With derived from harmonic phonons (r²SCAN+U, with PBEsol+U's Born charges), we obtain for MnCdMg₁₄O₁₆ [P4/mmm] a harmonic heat capacity per volume at 298 K by r2SCAN+U of 3.25 MJ/(m³·K).

With derived from harmonic phonons (r²SCAN+U, with PBEsol+U's Born charges), we obtain for CrLi₂O₃ [Cmc2₁] a harmonic heat capacity per volume at 298 K by r2SCAN+U of 2.82 MJ/(m³·K).